Computed values

Co1 Ir1 in P-6m2, hexagonal, (11-20) slab, t_film = 5.3 Å
functional: DFT (LDA)
magnetization M: 1.02 μB per atom

Ba8 Pd3 Pt2 in C2/m, monoclinic
functional: DFT (r2SCAN)
near-Fermi-level density of states (DOS, window half-width ≈ 0.4 eV): 0.519 states/eV per atom

Fe3 Ge1 in Pm-3m, cubic, Cu dopant on a Ge site (CuGe), 1 in every 8 substituted
functional: SOGGA
near-Fermi-level density of states (DOS, window half-width ≈ 0.4 eV): 0.782 states/eV per atom
spin polarization near the Fermi level: -46.03 %
highest spin moment of any atom: 2.282 μ_B

LaPdBi2, (101) film, about 8 Å thick (on the ordered crystal's own axes), with Sb for the outermost Bi
functional: HSE12
near-Fermi-level density of states (DOS, window half-width ≈ 0.2 eV): 0.414 states/eV per atom

Cs1 F6 Hg1 Sc1 in P312, trigonal
functional: DFT (LDA)
computed widest DOS gap near the Fermi level E_F: 3.276 eV
computed gap between the highest occupied and lowest unoccupied levels: 3.276 eV

Zr2TiCu in P4/mmm, (110) surface, 4.3 Å film
functional: hybrid DFT (HSE06)
near-Fermi-level density of states (DOS, window half-width ≈ 0.2 eV): 0.713 states/eV per atom

orthorhombic magnesium metasilicate perovskite
functional: GW (G₀W₀@r2SCAN)
computed widest DOS gap near the Fermi level E_F: 9.193 eV
computed gap between the highest occupied and lowest unoccupied levels: 9.193 eV
measured: MgSiO3 (enstatite, Pbca): band gap = 8.8 eV (300 K, normal-incidence specular reflectance)

Cl6 H1 Os1 in C2/m, monoclinic, Tc dopant on an Os site (TcOs), 1 in every 4 substituted
functional: r2SCAN+rVV10
ΔE_sub: -1.22 eV

Hf3 Ir5 in Pbam, orthorhombic
functional: BEEF-vdW
remark: doubtful: it includes the strain energy of another functional's geometry
heat of formation: -0.89 eV/atom

Al1 Mg2 Pd1 in P63/mmc, hexagonal
functional: PET-MAD-S 1.6 (machine-learned potential)
remark: without LO-TO splitting
highest phonon wavenumber at q = 0 (without LO–TO splitting): 324 cm-1

B1 F6 In1 Sr1 in P1, triclinic, two-dimensional crystal, layer count 1
functional: vdW-DF
computed band-gap energy: 3.73 eV

Fe2 Mn1 Ni2 Pd1, thin (110)-oriented layer, ≈7-Å-thick layer with the outermost Mn substituted by Pt, indices in the ordered crystal's lattice basis
functional: DFT (PBEsol)
magnetization M: 1.54 μB per atom